| Formula | Symmetry | Theory | Result |
|---|---|---|---|
| Cs3Na2CeBr9 | P-3m1 | r2SCAN+rVV10 | electron density of states mass 27 m_e; effective density of conduction states at 300 K 3.5e+21 per cm³; distance to the next conduction band 0.16 eV; hole mass 2.9 m_e; hole density of states mass 8.6 m_e; effective density of valence states at 300 K 6.3e+20 per cm³ |
| olivine LiFeAsO4 | Pnma | r2SCAN+U | bulk modulus 90 GPa |
| LiCs$_2$As | Cmcm | r2SCAN+rVV10 | electrons per atom (filled shells, Cs 5p) 5.9; band centre from the valence band top (filled shells, Cs 5p) -9.60 eV; electrons per atom (filled shells, As 4s) 1.8; band centre from the valence band top (filled shells, As 4s) -8.44 eV; electrons per atom (filled shells, As 4p) 4.8; band centre from the valence band top (filled shells, As 4p) -0.43 eV |
| Pb$_2$PdLi$_2$ | Fddd | DFT (r2SCAN) | interband ε2 (0.5 eV) 62; interband ε2 (0.75 eV) 30; interband ε2 (1 eV) 27; interband ε2 (1.25 eV) 21; interband ε2 (1.5 eV) 11; interband ε2 (2 eV) 7.8 |
| tetragonal YbC$_2$ | - | DFT (r2SCAN) | sizes of spin moments (with spin-orbit coupling, Yb) 0.17 μB; net spin moment (with spin-orbit coupling) 0.16 μB per formula unit |
| YAcO2Se | P4mm | DFT (r2SCAN) | mean electron effective mass 0.81 m_e |
| Al$_{14}$GaMg | Amm2 | DFT (r2SCAN) | shear modulus 27.5 GPa; Young's modulus 74.2 GPa; Poisson ratio 0.35; density 2.99 g/cm³; hydrostatic bulk modulus 82.3 GPa; universal anisotropy index 0.66 |
| ZrRb$_2$S$_3$ | Cmcm | r2SCAN+rVV10 shifted to the HSE06 gap | refractive index at 589 nm (along a) 2.13; refractive index at 589 nm (along b) 2.19; refractive index at 589 nm (along c) 2.38 |
| IrCo$_4$Ti$_5$ | P4/mmm | DFT (r2SCAN) | states at the Fermi level per eV per atom of its element (Ti 3d) 0.74; states at the Fermi level per eV per atom of its element (Co 3d) 0.18; states at the Fermi level per eV per atom of its element (Ir 5d) 0.19 |
| IrNiSrGe$_2$ | I$\bar{4}$m2 | DFT (r2SCAN) | plasma frequency 4.07 eV; rms Fermi velocity 5.25 ×10⁵ m/s; resistivity times mean free path 16.5 ×10⁻¹⁶ Ω m²; lowest plasma frequency 4.05 eV; highest plasma frequency 4.10 eV; resistivity times mean free path along best axis 15.9 ×10⁻¹⁶ Ω m² |
| La$_3$AsO$_6$ | Cmc2$_1$ | DFT (r2SCAN) | electrons per atom (filled shells, La 5d) 1.1; band centre from the valence band top (filled shells, La 5d) -2.61 eV; electrons per atom (filled shells, La 4f) 0.2; band centre from the valence band top (filled shells, La 4f) -1.74 eV; electrons per atom (filled shells, As 4s) 1.3; band centre from the valence band top (filled shells, As 4s) -7.17 eV |
| RuMg$_6$Te$_2$ | P$\bar{6}$2m | DFT (r2SCAN) | states at the Fermi level per eV per atom of its element (Ru 4d) 0.30; states at the Fermi level per eV per atom of its element (Te 5s) 0.008; states at the Fermi level per eV per atom of its element (Te 5p) 0.14 |
| Na3Cu2IrO6 | C2/m | r2SCAN+U | Neel temperature 33 K; mean field temperature 244 K; Curie Weiss temperature 192 K |
| Al$_2$K$_2$As$_2$O$_7$ | P$\bar{3}$m1 | DFT (r2SCAN) | mean electron effective mass 1.10 m_e |
| PuScRbBr$_6$ | P$\bar{3}$1c | r2SCAN+rVV10 | site moments (Sc) 0.30 μB; site moments (Pu) 5.23 μB |
| CoCaP | P2$_1$3 | DFT (r2SCAN) | nearest neighbours (Co–P) 2.14 Å; nearest neighbours (Ca–P) 2.93 Å |